(001) Nb₃WMo₂ surface (Imma), film 20.3 angstroms in thickness by r²SCAN → electronic DOS in a window of about ±0.2 eV centered on the Fermi energy 0.724 states/eV per atom
(110) RuWO₅ surface (Pmma), film 6.7 angstroms in thickness by LDA → electronic DOS in a window of about ±0.2 eV centered on the Fermi energy 0.362 states/eV per atom
(0001) Rh₂Cu₂Zn₃ surface (R3̄m), film 6.0 angstroms in thickness by LDA → electronic DOS in a window of about ±0.2 eV centered on the Fermi energy 0.685 states/eV per atom
(101̄0) Ca₄RhAg₃ surface (R3̄m), film 7.3 angstroms in thickness by r²SCAN (remark: doubtful) → electronic DOS in a window of about ±0.2 eV centered on the Fermi energy 0.363 states/eV per atom